Simulation summary

Within r²SCAN, tetragonal Ge2PdPtTi2 [P-4m2] is found to have a highest zone-center phonon frequency of the computed cell of 287.3 cm^-1 and a formation energy referenced to the F-43m phases of TiPtGe and TiPdGe of 1.412 meV per atom.
hexagonal AuGaY [P6_3/mmc] was studied in HSEsol, where its electronic density of states near the Fermi level (within about 0.2 eV) equals 0.395 states/eV per atom, its Hill-averaged shear modulus GH equals 59.82 GPa, its Hill-averaged Young's modulus equals 149.8 GPa, its Hill-averaged Poisson ratio equals 0.252, its speed of sound (longitudinal, polycrystalline) equals 4.310 km s⁻¹ and its transverse sound velocity vt of the polycrystalline aggregate equals 2.482 km s⁻¹.